Calculations on a silicon substitutional on hafnium complexed with the nitrogen interstitial (Si$_\text{Hf}$–N$_\text{i}$) in monoclinic HfO$_{2}$ in P2$_{1}$/c, No. 14 (charge +1, atom: Si with 3 O at 1.62 to 1.65 Å and 1 N at 1.80 Å, part of the defect) with r²SCAN ΔSCF (remark: such values missed their lab check; the frozen core may make Si's shifts 10 to 20% too large) yield a Si 2p BE shift referenced to the silicon-on-hafnium defect with charge 0 of 0.07 eV, an initial-state Si 2p binding-energy shift with respect to the Si_Hf defect with charge 0 of 0.10 eV and a final-state contribution to the Si 2p core-level shift relative to Si on the Hf site in charge state 0 of -0.03 eV.
With PBEsol ΔSCF on r²SCAN geometries, we obtain for interstitial F in alpha-quartz SiO2 in P3221 (charge -1, atom: O with 2 Si at 1.58 to 1.73 Å, 3.4 Å from the defect) (remark: such values missed their lab check) an O 1s core-level shift relative to the perfect crystal of -2.20 eV.